Within GGA-PBEsol, ZrNb₄ (space group R3̄m) is found to have a K_0 of 158 GPa. Within DFT-LDA, TiWS₂Te₂ (space group P6̄m2) (-2% uniaxial deformation along [112̄0]) is found to have a theoretical energy band gap of 0.00 eV. BaCuAs (space group P6̄m2) (with the lattice vectors of BaPdAs) was studied in GGA-PBEsol, where its frequency of the lowest Γ-point optical mode (negative values denote imaginary frequencies) equals 88.53 cm^-1. In₃AsS₃ (space group Cm) (+3% uniaxial deformation along [001]) was studied in GGA-PBEsol, where its frequency of the lowest Γ-point optical mode (negative values denote imaginary frequencies) equals 27.15 cm^-1. Within r2SCAN meta-GGA, Ti2Pt2GeSi (space group P-4m2) is found to have a unit-cell parameter a of 4.177 Å, a c-axis length of 5.915 Å, a crystal density of 9.440 g/cc, a mean distance to the closest neighbouring atom of 2.551 Å, a smallest first-neighbour distance of germanium of 2.583 Å and a longest Ge bond length in the first coordination shell of 2.583 Å. Within PET-MAD-S 1.6 (machine-learned potential), AgCu₂Al (space group Ama2) is found to have a frequency of the lowest Γ-point optical mode (negative values denote imaginary frequencies) of 87.52 cm^-1. M'-LuTaO4 (space group P2/c) (on the lattice of InTaO4) was studied in HSE06+BSE (remark: doubtful), where its lowest direct exciton binding energy equals 0.797 eV, its lowest bright exciton energy equals 5.231 eV and its n at 589 nm including e–h interaction equals 2.185. Within GGA-PBEsol, Mg3SSe2 (space group Immm) (+1% biaxial strain in the (001) plane) is found to have a frequency of the lowest Γ-point optical mode (negative values denote imaginary frequencies) of 106.2 cm^-1, an orientation-averaged phonon thermal conductivity at room temperature of 5.187 W/m-K and an average lattice thermal conductivity of the isotopically pure crystal at room temperature of 5.272 W/m-K. Cs2PbF2At2 (space group I4/mmm) (at 1.5 GPa) was studied in r2SCAN meta-GGA (remark: without LO-TO splitting), where its ω_max(Γ) equals 162 cm^-1. Zr₂NbCo₂ (space group Immm) (+3.6% (001) biaxial strain) was studied in HSE06 hybrid DFT, where its density of states within about 0.2 eV of the Fermi energy equals 0.603 states/eV per atom, its strain energy equals 36.11 meV atom⁻¹ and its average in-plane stress (tensile positive) equals 9.204 GPa. scandium(III) selenide (space group P3̄m1) was studied in rev-vdW-DF2, where its E_f equals -1.74 eV atom⁻¹. Within HSE06 hybrid DFT, Li₂MgBr₄ (space group Cmmm) is found to have an E_f of -1.71 eV atom⁻¹. Within PET-OMAD-S (machine-learned potential), MoIr (space group P4/mmm) is found to have a second-order elastic constant C44 of 202.8 GPa, an isotropic Poisson ratio (VRH) of 0.266, a longitudinal acoustic velocity (polycrystalline average) of 5.668 km s⁻¹, a polycrystalline shear wave velocity of 3.203 km s⁻¹ and a Debye temperature from elastic constants of 434.6 K. Within MS-B86bl, α-Sn (space group Fd-3m) (at 0.5 GPa) is found to have a density of states within about 0.2 eV of the Fermi energy of 0.062 states/eV per atom. Within LC-ωPBE, Cd₂Hg₂ZnSe₅ (space group Cm) (-1.5% (001) biaxial strain) is found to have a theoretical energy band gap of 5.35 eV. KCuGaBO₄ (space group I4̄) was studied in HSE06 hybrid DFT, where its theoretical energy band gap equals 2.79 eV.